Cu3I6Tm (space group P-31m), (2-1-12) facet by r2SCAN => surface formation energy 0.14 J/m²
Au5Al6O12 (space group P-62m), (21-30) surface by r2SCAN => surface formation energy 1.21 J/m²
HfPd2Ag2 (space group Cmcm), (010) surface by PBEsol => surface formation energy 1.24 J/m²
Ba6C13Ca6MgO39 (space group R3), (40-41) facet by r2SCAN => surface formation energy 0.72 J/m²
SrIr2Si2 (space group P4/nmm), (001) surface, another cut by r2SCAN => surface formation energy 1.23 J/m²
Hf3MoN6ScTi (space group C2), (111) facet by r2SCAN => surface formation energy 2.18 J/m²
Ho2Pt (space group I4/mcm), (101) facet by r2SCAN => surface formation energy 1.07 J/m²
BBaC2La2O (space group Cmcm), (100) facet by r2SCAN => surface formation energy 0.62 J/m²
As2Mg4Te3Zn2 (space group P6_3/mmc), (10-10) facet by r2SCAN+rVV10 => surface formation energy 0.69 J/m²
CuGeZr (space group Pnma), (013) facet by r2SCAN => surface formation energy 1.79 J/m²
ordered Sn0.5Si0.5I4 (space group P2_13), (100) facet by r2SCAN+rVV10 => surface formation energy 0.12 J/m²
Fr2Mo2O7 (space group P-1), (001) facet by r2SCAN => surface formation energy 0.13 J/m²
Ba3HfNb4O15 (space group P4bm), (110) facet by r2SCAN => surface formation energy 1.03 J/m²
BeGa2N4Si (space group I-42m), (110) facet by r2SCAN => surface formation energy 2.27 J/m²
Cu3O6Sc (space group Cmmm), (110) facet by r2SCAN+U+rVV10 (remark: may be polar) => surface formation energy 1.29 J/m²
B8MgMo3 (space group C2/m), (112) facet by r2SCAN => surface formation energy 1.68 J/m²